First-principles data

When the gas-phase dissociative electron attachment e⁻ + CoBr(CO) → Co(CO) + Br⁻ is calculated with CCSD(T)//ωB97X-D3(BJ) (remark: not checked against measurements), the thermochemical threshold energy at 0 K is 0.81 eV. When the gas-phase ion-pair formation e⁻ + TeH(OMe) → TeH⁻ + OCH3⁺ (rearranged) + e⁻ is calculated with B2GP-PLYP-D3(BJ)//ωB97X-D3(BJ) (remark: not checked against measurements), the thermochemical threshold energy at 0 K is 7.23 eV. When the gas-phase dissociative ionization e⁻ + Sn(iPr) → Sn + iPr⁺ + 2 e⁻ is calculated with ωB97M-V//ωB97X-D3(BJ) (remark: not checked against measurements; an atom's spin-orbit lowering may be too small), the thermochemical threshold energy at 0 K is 9.08 eV. We ran PBE0-D3(BJ)//ωB97X-D3(BJ) on the gas-phase ion-pair formation e⁻ + PMe2(iPr) → PMe2⁻ + iPr⁺ + e⁻ (remark: not checked against measurements) and found that its thermochemical threshold energy at 0 K is 9.64 eV. When the gas-phase ion-pair formation e⁻ + Sc(OMe)2 → Sc(OMe)⁺ + OCH3⁻ + e⁻ is calculated with r²SCAN-D4//ωB97X-D3(BJ) (remark: not checked against measurements), the thermochemical threshold energy at 0 K is 9.12 eV. We ran ωB97M-V//ωB97X-D3(BJ) on the gas-phase ion-pair formation e⁻ + InMe(OtBu) → In(OtBu)⁺ + CH3⁻ + e⁻ (remark: not checked against measurements) and found that its thermochemical threshold energy at 0 K is 8.77 eV. When the gas-phase dissociative ionization e⁻ + MoO2H2 → MoO2H + H⁺ + 2 e⁻ is calculated with ωB97M-V//ωB97X-D3(BJ) (remark: not checked against measurements), the thermochemical threshold energy at 0 K is 16.43 eV. We ran ωB97M-V//ωB97X-D3(BJ) on the gas-phase dissociative electron attachment e⁻ + SiH(OEt)3 → Si(OEt)3⁻ + H (remark: not checked against measurements) and found that its thermochemical threshold energy at 0 K is 2.59 eV. When the gas-phase dissociative ionization e⁻ + RuH2(CO)4 → RuH2(CO)3⁺ (rearranged) + CO + 2 e⁻ is calculated with r²SCAN-D4//ωB97X-D3(BJ) (remark: not checked against measurements), the thermochemical threshold energy at 0 K is 9.78 eV. We ran CCSD(T)//ωB97X-D3(BJ) on the gas-phase dissociative electron attachment e⁻ + InMeI → InI⁻ + CH3 (remark: not checked against measurements) and found that its thermochemical threshold energy at 0 K is -0.06 eV. We ran CCSD(T)//ωB97X-D3(BJ) on the gas-phase dissociative electron attachment e⁻ + GeH3(NMe2) → GeH2(NMe2) + H⁻ (remark: not checked against measurements) and found that its thermochemical threshold energy at 0 K is 2.68 eV. When the gas-phase dissociative electron attachment e⁻ + SiCl2(OtBu) → SiCl2⁻ + OtBu is calculated with ωB97M-V//ωB97X-D3(BJ) (remark: not checked against measurements), the thermochemical threshold energy at 0 K is 1.88 eV. We ran B2GP-PLYP-D3(BJ)//ωB97X-D3(BJ) on the gas-phase dissociative ionization e⁻ + Hthd → (CH3)3CCCHC(O)C(CH3)3⁺ + OH + 2 e⁻ (parent molecule: 2,2,6,6-tetramethyl-3,5-heptanedione (enol)) (remark: this method's mean absolute error is over its lab check's limit) and found that its thermochemical threshold energy at 0 K is 11.98 eV. We ran PBE0-D3(BJ)//ωB97X-D3(BJ) on AsF3⁺ formation from gas-phase AsF4 (e⁻ + AsF4 → AsF3⁺ + F + 2e⁻) (remark: not checked against measurements) and found that its thermochemical threshold energy at 0 K is 13.71 eV. When the gas-phase dissociative ionization e⁻ + MoO2(NEtMe) → MoO(NEtMe)⁺ + O + 2 e⁻ is calculated with B2GP-PLYP-D3(BJ)//ωB97X-D3(BJ) (remark: not checked against measurements), the thermochemical threshold energy at 0 K is 13.85 eV. When the reaction SiF2ClBr(g) + e⁻ → SiF2Br⁻(g) + Cl(g) is calculated with PBE0-D3(BJ)//ωB97X-D3(BJ) (remark: not checked against measurements), the thermochemical threshold energy at 0 K is 2.10 eV.